Computed values

Cs₄TiSnCl₁₂ (cesium titanium tin chloride) (space group #123) | DFT (PBE) | theoretical band gap: 2.30 eV